P1 Si31 Ti16 [C2]; DFT (r2SCAN); calculated energy band gap 0.0 eV
half-Heusler TiPdSn; DD-r2SCANH with spin-orbit coupling; calculated energy band gap 0.7 eV
Ba18Sr35MgO54 [P1]; hybrid DFT (HSE06); calculated energy band gap 4.1 eV
B1 Dy3 O9 W1 [P6<sub>3</sub>]; hybrid DFT (HSE06) (remark: 4f levels left out); calculated energy band gap 4.9 eV